{"compound": "monoclinic ZrO2", "space_group": "P21/c", "system": "C on O's site next to interstitial H, charge 0, spin 1/2, on the O site with 3 Zr at a mean 2.09 Å, about C1 symmetry, nucleus: Zr with 6 O at 2.04 to 2.29 Å and 1 C at 2.33 Å, 2.33 Å from the atom with the most spin", "method": "r2SCAN on HSE06 geometries", "remark": "this charge is never the stable one; the isotropic part is numerically unsure by about 3 MHz; the isotropic part lacks core polarization; in a test radical the isotropic part was over 25% off the all-electron value", "⁹¹Zr Fermi contact term A_iso [MHz]": -34.8}